compound & system & theory & remark & result \\
\hline
GaN & nitrogen monovacancy, charge +2, spin 1/2, about C3v symmetry, nucleus: N with 4 Ga at 1.89 to 1.98 Å, 1.89 Å from the atom with the most spin, mean of 6 alike & DD-PBE0 on HSE06 geometries & this charge is never the stable one & isotropic hyperfine parameter A$_{iso}$ of ¹⁴N 3.63 MHz; ¹⁴N dipolar HFCC A$_{dip}$ (A∥ = A$_{iso}$ + 2A_dip) 1.30 MHz; ¹⁴N quadrupole coupling constant e²qQ/h 0.61 MHz; site spin magnetisation (Voronoi-cell integration) 0.025 electrons \\
AlN & complex of a hydrogen interstitial and a nitrogen self-interstitial, charge +1, spin 1/2, about C1 symmetry, nucleus: N with 1 H at 1.03 Å, 1 N at 1.34 Å and 2 Al at 1.90 to 1.93 Å, part of the defect, 1.34 Å from the atom with the most spin & PBEsol on HSE06 geometries & - & isotropic hyperfine parameter A$_{iso}$ of ¹⁴N 0.20 MHz; ¹⁴N dipolar HFCC A$_{dip}$ (A∥ = A$_{iso}$ + 2A_dip) 11.5 MHz; ¹⁴N quadrupole coupling constant e²qQ/h 3.16 MHz; site spin magnetisation (Voronoi-cell integration) 0.179 electrons \\
beta-Si$_{3}$N$_{4}$ & complex of germanium replacing silicon and a hydrogen interstitial, charge 0, spin 1/2, about Cs symmetry, nucleus: N with 3 Si at 1.75 to 1.77 Å, 2.47 Å from the atom with the most spin & hybrid DFT (HSE06) & this charge is never the stable one & isotropic hyperfine parameter A$_{iso}$ of ¹⁴N 8.01 MHz; ¹⁴N dipolar HFCC A$_{dip}$ (A∥ = A$_{iso}$ + 2A_dip) 4.32 MHz; ¹⁴N quadrupole coupling constant e²qQ/h -1.67 MHz; nuclear quadrupole coupling asymmetry η 0.30; site spin magnetisation (Voronoi-cell integration) 0.080 electrons; PAW-sphere s spin population of the atom 0.004 electrons \\